First-principles data

## RhAsP in #14
AM05 results
remark: doubtful: it includes the strain energy of another functional's geometry
formation energy: -0.62 eV/atom

## Pb$_{4}$Sn$_{4}$Se$_{2}$Te$_{3}$S$_{3}$ in #6
GGA-PBEsol results
formation energy: -0.39 eV/atom

## ZrRuFeSn in #216
BEEF-vdW results
remark: doubtful: it includes the strain energy of another functional's geometry
formation energy: -0.38 eV/atom

## LaNi$_{2}$Zn$_{5}$ in #71
mBEEF results
remark: doubtful: it includes the strain energy of another functional's geometry
formation energy: -0.30 eV/atom